First-principles data

tetragonal BaLaSbSe in P4/mmm was studied in HSE06, where its magnetic moment equals 0.00 μB/atom.
tetragonal ScAgCd in I4mm was studied in r²SCAN+rVV10 (remark: the magnetic order is undecided), where its magnetic moment equals 0.00 μB/atom.
Within r2SCAN, monoclinic Cu3Mg2TaO6 in C2/m is found to have a magnetic moment of 0.00 μB/atom.
rhombohedral SrAl2O(BO3)2 in R-3c was studied in r2SCAN, where its magnetic moment equals 0.00 μB/atom.